Simulation summary

r2SCAN meta-GGA gives Al2InSb3 (Imm2, no. 44) a lattice constant a of 4.457 Å, a lattice constant b of 13.36 Å, a lattice constant c of 6.303 Å, a density of 4.726 g/cm³, a mean distance to the nearest neighbour of 2.697 Å and a shortest distance between two atoms of 2.672 Å.
MS-B86bl predicts that the (100) surface of MgSc2Au2 (P4/mbm) (19.1 Å film) (remark: doubtful: the cells may differ in a second way, such as a distortion that only some of them made, so their differences needn't come from the stated change) has a density of states within about 0.2 eV of the Fermi level of 0.705 states/eV per atom.
MVS gives a (110) slab of Pt3Sb2 (Ibam, no. 72) (thickness t = 11.1 Å) a work function of 4.57 eV.
r²SCAN+D4 predicts that N incorporated on the O sublattice (NO) in GaBiO3 (R-3, no. 148) (substitution level 1/24) has a net spin moment of the cell of 1 μB and a largest spin moment on one atom of 0.712 μB.
r2SCAN meta-GGA gives IrAl7Pd8 (P1, no. 1) (closely spaced impurity pair) (remark: doubtful: the average over energy may be far from the value at the Fermi level itself, and can even change the other way) a density of states within about 0.4 eV of the Fermi level of 0.344 states/eV per atom.
r²SCAN-L gives a (001) slab of Ni4Ru (Immm, no. 71) (thickness t = 12.4 Å) a work function of 4.20 eV.
rVV10 predicts that Si incorporated on the N sublattice (SiN) in H6NC2OCl (P21/m, no. 11) (substitution level 1/4) has a net spin moment of the cell of 1 μB and a largest spin moment on one atom of 0.223 μB.
HSE06 hybrid DFT predicts that the (100) surface of Zn5S3Se2 (Imm2) (5.8 Å film) has an electron affinity of 3.25 eV.
rev-vdW-DF2 predicts that LiCdI3 (C2/m) has a mean electron effective mass of 0.33 electron masses.
HSE06 hybrid DFT predicts that Te incorporated on the At sublattice (TeAt) in YLiFr2At6 (I4/mmm, no. 139) (substitution level 1/18) (remark: doubtful) has a substitution energy of 2.07 eV.
r2SCAN meta-GGA predicts that a film with its surfaces parallel to the (010) planes of MoW2Nb (with a thickness of about 9 Å, orientation given in the ordered crystal's own axes) has a density of states within about 0.2 eV of the Fermi level of 0.653 states/eV per atom.
MACE-MPA-0 (machine-learned potential) predicts that a neutral Ti-on-V antisite (site 2 of 2) in Ti2V2CrC5 (R3m) (40-atom cell, from the pure elements) has a formation energy of -1.00 eV.
DFT (PBEsol) gives a (100) slab of Zn2CdMg2Se5 (Imm2, no. 44) (thickness t = 6.2 Å) an electron affinity of 3.69 eV.
LDA+SOC gives ReMo2TaSe8 (Pmm2, no. 25) a density of states within about 0.4 eV of the Fermi level of 0.440 states/eV per atom and a largest spin moment on one atom of 0.008 μB.
DFT-LDA predicts that Hf incorporated on the Fe sublattice (HfFe) in rhombohedral bismuth ferrite (R3c, no. 161) (substitution level 1/6) (remark: doubtful: it includes the strain energy of another functional's geometry) has a substitution energy of -5.91 eV.
r2SCAN meta-GGA predicts that a (10-10) slab of Ti2WO6 (P-31m, no. 162) (thickness t = 12.9 Å) has a work function of 3.13 eV.
DFT (PBEsol) predicts that Ru5Rh (P-6m2) has a density of states within about 0.2 eV of the Fermi level of 0.873 states/eV per atom.
HSE06 hybrid DFT gives a (110) slab of K2RbP (Fm-3m, no. 225) (thickness t = 14.0 Å) a surface energy of 0.29 J/m².
r2SCAN meta-GGA gives a (10-10) slab of NiSrSi2 (R-3m, no. 166) (thickness t = 5.6 Å) (remark: doubtful) a density of states within about 0.2 eV of the Fermi level of 0.388 states/eV per atom.
optB88-vdW predicts that InSnAu4Sb2Bi4 (Pm) (remark: doubtful: it includes the strain energy of another functional's geometry) has a formation energy of -0.01 eV per atom.
HSE06 hybrid DFT gives a (001) slab of strontium orthosilicate (Sr2SiO4) (Fddd, no. 70) (thickness t = 9.7 Å) an ionization potential of 6.75 eV.
DFT-LDA predicts that a (010) slab of NiRu4 (Immm, no. 71) (thickness t = 3.7 Å) has a work function of 4.80 eV.
HSE06 hybrid DFT gives a (100) slab of CuAg4 (Cmcm, no. 63) (thickness t = 5.9 Å) a computed band gap of 0.00 eV.
HISS predicts that Ga5SbAs2Se3 (Pmm2, no. 25) has a transverse speed of sound in a polycrystal of 2.408 km/s and an elastic Debye temperature of 272.8 K.